DFT results

Ti3AlC (R-3m), Cd substituting for Ti, 1 in 21; r2SCAN; substitutional energy: 2.8 eV